DFT results

Compound, Space group, Functional, E_form [eV/atom]
AgMoF8, "P6_3, #173", r2SCAN+U, -2.10
Ge2SiSe3, "Cm, #8", r2SCAN+rVV10, -0.10